Calculated properties

Task: estimate the ωB97M-V//r²SCAN+rVV10 result for the etch step HF(g) → F (on 1 Ga) + H (on 1 O) (HF splitting its H-F bond, starting over Ga and O) on bare a-InGaZnO₄ slab (simulation cell with a 1.16 nm² cross-section parallel to the surface) (remark: not checked against measurements; one patch of a glass that a learned potential made).
Answer: adsorption energy before reaction (negative if bound) -0.49 eV and reaction energy (from the separated reactants to the product) -1.78 eV

Task: estimate the r²SCAN+rVV10 result for the reaction PH3(g) → PH2* + H* (dissociative adsorption) at the two atoms of one dimer (bare Si and bare Si) on clean Si(001)-(2×1) with a single subsurface As dopant atom just under the site (cell cross-section 2.36 nm² parallel to the surface) (remark: not checked against measurements).
Answer: adsorption energy before reaction (negative if bound) -1.25 eV and reaction energy (from the separated reactants to the product) -2.19 eV

Q: What does rev-vdW-DF2//r²SCAN+rVV10 give for the reaction O-SiMe2(NMe2)* + H2 → O-SiHMe2* + HNMe2 (co-reactant's ligand exchange; following O-H* + SiMe2(NMe2)2 → O-SiMe2(NMe2)* + HNMe2; the grafted Si is bonded to one O of the surface) on α-cristobalite SiO₂(101) terminated by 4.9 non-geminal single silanol groups per nm² (cell cross-section 1.63 nm² parallel to the surface) (remark: not checked against measurements)?
A: The adsorption energy before reaction (negative if bound) is -0.07 eV, the reaction energy (from the separated reactants to the separated products) is 0.98 eV, the reaction energy (from the separated reactants to the adsorbed products, before desorption) is 0.77 eV and the desorption energy of the gaseous product is 0.21 eV.

Task: estimate the HSE06-D3(BJ)//r²SCAN+rVV10 result for the reaction Ga(CH3)3(g) → Ga(CH3)2* + CH3* (dissociative adsorption) at two top atoms that surface each other across a trough (bare Si and bare Si) on otherwise H-saturated Si(110) (cell cross-section 1.25 nm² parallel to the surface) (remark: not checked against measurements).
Answer: adsorption energy before reaction (negative if bound) -0.55 eV and reaction energy (from the separated reactants to the product) -3.01 eV

Task: estimate the ωB97M-V//r²SCAN+rVV10 result for the reaction Mg(C5H5)2(g) + H* → MgC5H5* + C5H6(g) (exchange with a surface group; the molecule's C atom bonds to the surface group's H atom, and the rest of the molecule stays on the surface) at a surface P atom on H-covered GaP(001)-2×2 (one H on each dimer, 1.18 nm² cell) (remark: not checked against measurements).
Answer: adsorption energy before reaction (negative if bound) -0.86 eV, reaction energy (from the separated reactants to the separated products) 0.13 eV, reaction energy (from the separated reactants to the adsorbed products, before desorption) -0.32 eV and desorption energy of the gaseous product 0.45 eV

Q: What does RPBE//r²SCAN+rVV10 give for the reaction O-AlMe(OiPr)* + H2O → O-Al(OH)(OiPr)* + CH4 (co-reactant's ligand exchange; following O-H* + AlMe2(OiPr) → O-AlMe(OiPr)* + CH4; the grafted Al is bonded to one O and one OH of the surface) on hydroxylated α-Al₂O₃(0001) with 15.3 bridging OH/nm² (cell cross-section 1.37 nm² parallel to the surface) (remark: not checked against measurements)?
A: The adsorption energy before reaction (negative if bound) is -0.23 eV, the reaction energy (from the separated reactants to the separated products) is -1.45 eV, the reaction energy (from the separated reactants to the adsorbed products, before desorption) is -1.37 eV and the desorption energy of the gaseous product is -0.09 eV.

Task: estimate the HSE06-D3(BJ)//r²SCAN+rVV10 result for the reaction AsH3(g) + H* → AsH2* + H2(g) (exchange with a surface group; the two bonds swap partners) at a surface Ge atom next to Ge on hydrogen-covered silicon (001) 2×1 surface (cell cross-section 2.36 nm² parallel to the surface) (remark: not checked against measurements).
Answer: adsorption energy before reaction (negative if bound) -0.30 eV, reaction energy (from the separated reactants to the separated products) -0.60 eV, reaction energy (from the separated reactants to the adsorbed products, before desorption) -0.65 eV and desorption energy of the gaseous product 0.05 eV

Q: What does RPBE//r²SCAN+rVV10 give for the reaction Mg(C5H5)2(g) + H* → MgC5H5* + C5H6(g) (exchange with a surface group; the molecule's C atom bonds to the surface group's H atom, and the rest of the molecule stays on the surface) at a surface P atom on H-capped In₀.₅Ga₀.₅P(001)-2×2 (one H per dimer, 1.28 nm² cell) (remark: not checked against measurements; one random arrangement of the alloy)?
A: The adsorption energy before reaction (negative if bound) is 0.62 eV, the reaction energy (from the separated reactants to the separated products) is 0.15 eV, the reaction energy (from the separated reactants to the adsorbed products, before desorption) is 1.10 eV and the desorption energy of the gaseous product is -0.95 eV.

Task: estimate the HSE06-D3(BJ)//r²SCAN+rVV10 result for the reaction N-SiH(NMe2)2* + N2H4 → N-SiH(NMe2)(NHNH2)* + HNMe2 (co-reactant's ligand exchange; following N-H* + SiH(NMe2)3 → N-SiH(NMe2)2* + HNMe2; the grafted Si is bonded to one NH of the surface) on β-Si3N4(0001) with 6.0 NH2 and 6.0 NH per nm² (1.50 nm² cell) (remark: not checked against measurements).
Answer: adsorption energy before reaction (negative if bound) -0.48 eV, reaction energy (from the separated reactants to the separated products) 0.16 eV, reaction energy (from the separated reactants to the separated products, at the best site found) -0.01 eV, reaction energy (from the separated reactants to the adsorbed products, before desorption) -0.20 eV and desorption energy of the gaseous product 0.36 eV

Task: estimate the HSE06-D3(BJ)//r²SCAN+rVV10 result for the ligand transfer F* + Si(CH3)4 → CH3* + SiF(CH3)3, which hands CH3 to a top Hf atom (originally bonded to 5 F and 3 O) on fluorinated monoclinic HfO2(-111), with 18.3 F per nm² (1.31 nm² cell) (remark: not checked against measurements; the starting site has a lower form; the surface is metastable, as it has a lower form).
Answer: adsorption energy before reaction (negative if bound) -0.48 eV and reaction energy (from the separated reactants to the separated products, in the surface's lowest form found) 0.65 eV

Q: What does RPBE//r²SCAN+rVV10 give for the reaction SiH4(g) → SiH3* + H* (dissociative adsorption; SiH3 goes to the N atom and H to the Al atom) at two bonded surface atoms (bare Al and bare N) on clean AlN(10-10) (1.23 nm² cell) (remark: not checked against measurements)?
A: The adsorption energy before reaction (negative if bound) is -0.07 eV and the reaction energy (from the separated reactants to the product) is -1.75 eV.

Q: What does HSE06-D3(BJ)//r²SCAN+rVV10 give for the ligand transfer F* + BCl3 → Cl* + BFCl2, which hands Cl to a top Hf atom (originally bonded to 6 F) on HfF4(100) (1.52 nm² cell) (remark: not checked against measurements)?
A: The adsorption energy before reaction (negative if bound) is -0.50 eV, the reaction energy (from the separated reactants to the separated products) is -0.39 eV, the reaction energy (from the separated reactants to the adsorbed products, before desorption) is -0.55 eV and the desorption energy of the gaseous product is 0.16 eV.

Task: estimate the rev-vdW-DF2//r²SCAN+rVV10 result for the reaction H2 → H* + H* (dissociative adsorption) on unpassivated Cu(111) surface (cell cross-section 0.88 nm² parallel to the surface) (remark: not checked against measurements).
Answer: adsorption energy before reaction (negative if bound) -0.03 eV, reaction energy (from the separated reactants to the product) -0.05 eV and reaction energy (from the separated reactants to the product, at the best site found) -0.42 eV

Q: What does ωB97M-V//r²SCAN+rVV10 give for the reaction H2(g) + Cl* → H* + HCl(g) (exchange with a surface group; the two bonds swap partners) at a surface Si atom on otherwise H-passivated 4H-SiC(11-20) (neighbouring C capped by H, 1.07 nm² simulation cell) (remark: not checked against measurements)?
A: The adsorption energy before reaction (negative if bound) is -0.07 eV, the reaction energy (from the separated reactants to the separated products) is 0.98 eV, the reaction energy (from the separated reactants to the adsorbed products, before desorption) is 0.82 eV and the desorption energy of the gaseous product is 0.16 eV.

Task: estimate the ωB97M-V//r²SCAN+rVV10 result for the reaction PH2C(CH3)3(g) → PHC(CH3)3* + H* (dissociative adsorption; PHC(CH3)3 goes to the Ga atom and H to the As atom) at a threefold atom at the trench's edge and the dimer atom that it bears (bare Ga and bare As) on clean GaAs(001)-(2×4)β2 (cell cross-section 2.55 nm² parallel to the surface) (remark: not checked against measurements).
Answer: adsorption energy before reaction (negative if bound) -1.39 eV and reaction energy (from the separated reactants to the product) -0.79 eV

Q: What does HSE06-D3(BJ)//r²SCAN+rVV10 give for the ligand transfer F* + SnCl4 → Cl* + SnFCl3, which hands Cl to a top Al atom (originally bonded to 5 F) on α-AlF3(01-12) at its fivefold site (1.92 nm² cell) (remark: not checked against measurements)?
A: The adsorption energy before reaction (negative if bound) is -1.29 eV.

Task: estimate the HSE06-D3(BJ)//r²SCAN+rVV10 result for the ligand transfer F* + HCOOH → HCOO* + HF, which hands HCOO to a top Ga atom (originally bonded to 3 F and 2 O) on fluorinated β-Ga2O3(010), with 11.6 F per nm² (1.37 nm² cell) (remark: not checked against measurements; the surface is metastable, as it has a lower form).
Answer: adsorption energy before reaction (negative if bound) -1.51 eV, reaction energy (from the separated reactants to the adsorbed products, before desorption) -1.46 eV and reaction energy (from the separated reactants to the separated products, in the surface's lowest form found) -1.03 eV

Task: estimate the RPBE//r²SCAN+rVV10 result for the reaction SiH2Cl2(g) → SiH2Cl* + Cl* (dissociative adsorption) at the two atoms of one dimer (bare Ge and bare Ge) on otherwise Cl-saturated Ge(001)(2×1) (cell cross-section 2.56 nm² parallel to the surface) (remark: not checked against measurements).
Answer: adsorption energy before reaction (negative if bound) 0.05 eV and reaction energy (from the separated reactants to the product) -0.30 eV

Q: What does RPBE//r²SCAN+rVV10 give for the reaction Zn(CH3)2(g) → ZnCH3* + CH3* (dissociative adsorption; ZnCH3 goes to the P atom and CH3 to the In atom) at two top atoms that surface each other across a trough (bare In and bare P) on bare InP(110) surface (cell cross-section 1.47 nm² parallel to the surface) (remark: not checked against measurements)?
A: The adsorption energy before reaction (negative if bound) is 0.31 eV and the reaction energy (from the separated reactants to the product) is -0.04 eV.

Q: What does HSE06-D3(BJ)//r²SCAN+rVV10 give for the reaction Ga(CH3)3(g) → Ga(CH3)2* + CH3* (dissociative adsorption; Ga(CH3)2 goes to the N atom and CH3 to the Ga atom) at two bonded surface atoms (bare Ga and bare N) on clean Al0.25Ga0.75N(10-10) (1.29 nm² cell) (remark: not checked against measurements; one random arrangement of the alloy)?
A: The adsorption energy before reaction (negative if bound) is -1.93 eV and the reaction energy (from the separated reactants to the product) is -2.75 eV.

Q: What does r²SCAN+rVV10 give for the reaction C-H* + HfCl4 → C-HfCl3* + HCl (ligand exchange on a hydrogen-ended surface) on diamond(111), with one H on each top C atom (cell cross-section 0.88 nm² parallel to the surface) (remark: not checked against measurements)?
A: The adsorption energy before reaction (negative if bound) is -0.40 eV, the reaction energy (from the separated reactants to the separated products) is 2.44 eV, the reaction energy (from the separated reactants to the adsorbed products, before desorption) is 2.19 eV and the desorption energy of the gaseous product is 0.24 eV.